Computed values

DFT (r2SCAN) predicts that Pd9AgAl2 (space group P4/mmm) has an unscreened Drude plasma energy of 4.22 eV, a lowest principal unscreened plasma frequency of 4.13 eV, a quasi-static Q_LSPR (−ε1/ε2) at 633 nm of 0.49, a solar energy absorption of an opaque layer of 32 %, a light transmittance τv of a 10 nm layer of 24 % and a hyperbolic bandwidth of 0.00 eV.